[r2SCAN] Sr-Pd-Cu compound Sr2Pd2Cu [Immm, no. 71]: mean Bader basin volume (Sr) = 19.9 Å³, mean Bader basin volume (Pd) = 27.1 Å³, mean Bader basin volume (Cu) = 21.7 Å³
[r²SCAN+U] francium uranium chloride (FrUCl6) [R-3m, no. 166]: mean Bader basin volume (Fr) = 44.0 Å³, mean Bader basin volume (U) = 17.3 Å³, mean Bader basin volume (Cl) = 35.5 Å³
[r2SCAN] La-Ce-Be compound LaCeBe26 [F432, no. 209]: mean Bader basin volume (La) = 20.0 Å³, mean Bader basin volume (Ce) = 19.3 Å³, mean Bader basin volume (Be) = 9.2 Å³
[r2SCAN] YAgTe2O8 [I-4, no. 82]: mean Bader basin volume (Ag) = 16.3 Å³, mean Bader basin volume (Y) = 12.3 Å³, mean Bader basin volume (Te) = 10.6 Å³, mean Bader basin volume (O) = 13.5 Å³
[r²SCAN+rVV10] Ga2TaNb2S6 [R32]: mean Bader basin volume (Ga) = 23.6 Å³, mean Bader basin volume (Ta) = 12.9 Å³, mean Bader basin volume (Nb) = 13.1 Å³, mean Bader basin volume (S) = 22.8 Å³
[r²SCAN+rVV10] C14H18O4 [P21]: mean Bader basin volume (C) = 8.8 Å³, mean Bader basin volume (H) = 6.5 Å³, mean Bader basin volume (O) = 14.9 Å³
[r2SCAN] Ba-Cu-Au compound Ba3CuAu2 [Pnma, no. 62]: mean Bader basin volume (Ba) = 32.4 Å³, mean Bader basin volume (Cu) = 22.7 Å³, mean Bader basin volume (Au) = 40.5 Å³
[r2SCAN] Cu2HgSnSe3S [Cm, no. 8]: mean Bader basin volume (Cu) = 15.2 Å³, mean Bader basin volume (Hg) = 26.0 Å³, mean Bader basin volume (Sn) = 21.5 Å³, mean Bader basin volume (Se) = 29.1 Å³, mean Bader basin volume (S) = 25.4 Å³